formula; symmetry; system; method; remark; result
orthorhombic P1 S2 Sc4 Se1; #65; -; DFT (PBEsol); -; "density of states N(E) averaged over approximately EF ± 0.4 eV 0.440 states/eV per atom; ΔE vs. P2/m order -7.461 meV/atom"
cubic Fe1 Ga1 Mn1 V1; #216; -; DFT (r2SCAN); doubtful; "density of states N(E) averaged over approximately EF ± 0.4 eV 0.688 states/eV per atom; DOS spin polarization near EF -27.68 %; maximum local spin moment 3.514 μ_B"
TaMoCo5Pt; Amm2; -; hybrid DFT (HSE06); -; "density of states N(E) averaged over approximately EF ± 0.4 eV 0.402 states/eV per atom; DOS spin polarization near EF -4.12 %; maximum local spin moment 1.724 μ_B"
orthorhombic Al12 Nb1 Ti1 W2; #47; +1.5% uniaxial deformation along [100]; hybrid DFT (HSE06); -; density of states N(E) averaged over approximately EF ± 0.4 eV 0.247 states/eV per atom
tetragonal ordered TiTa0.5Nb0.5NiAl5; #139; -; GAM; -; "density of states N(E) averaged over approximately EF ± 0.4 eV 0.750 states/eV per atom; DOS spin polarization near EF -0.39 %; maximum local spin moment 0.493 μ_B"
orthorhombic Hf2 Nb4 Sc1 Zr1; #35; Cmm2-type order, 67% pairs of dissimilar atoms; DFT (PBEsol); -; "density of states N(E) averaged over approximately EF ± 0.4 eV 1.408 states/eV per atom; energy measured from that of the Cmm2 ordering with an unlike-pair fraction of 0% 4.353 meV/atom"
monoclinic C1 Ge10 Si1; #8; at p = 2 GPa; hybrid DFT (HSE06); -; density of states N(E) averaged over approximately EF ± 0.4 eV 0.051 states/eV per atom
hexagonal Ca1 Ga1 Sn1; #194; -; hybrid DFT (HSE06); doubtful; density of states N(E) averaged over approximately EF ± 0.4 eV 0.115 states/eV per atom
La5LuAs6; C2/m; -; MS-PBEl; -; density of states N(E) averaged over approximately EF ± 0.4 eV 0.114 states/eV per atom
Hf3Te2Se; C2/m; on the lattice of Ti3Te2Se; r2SCAN+D3(BJ); -; density of states N(E) averaged over approximately EF ± 0.4 eV 0.504 states/eV per atom
monoclinic Ba2 Ir3 Pt1; #8; -; DFT (r2SCAN); -; "density of states N(E) averaged over approximately EF ± 0.4 eV 0.806 states/eV per atom; ΔE vs. R-3m order -3.135 meV/atom"
Mg4NiRhRu2Sb4; I222; -; DFT (PBEsol); -; density of states N(E) averaged over approximately EF ± 0.4 eV 0.543 states/eV per atom